crystal & system & functional & remark & Bader charge on the reacting S atom in the transition state [e] & Bader charge on the reacting H atom in the transition state [e] \\
\hline
bare Cu(100) slab & reaction BuSH → SBu* + H* (by S-H scission; BuSH = butanethiol), surface cell area 1.01 nm² & r2SCAN+rVV10 & - & -0.25 & -0.03 \\
clean (100)-oriented TiN surface & reaction ethanedithiol → C2H5S2* + H* (by S-H scission, on the surface's metal atoms; ethanedithiol = 1,2-ethanedithiol), surface cell area 1.16 nm² & r2SCAN+rVV10 & a structure isn't fully relaxed & -0.32 & -0.19 \\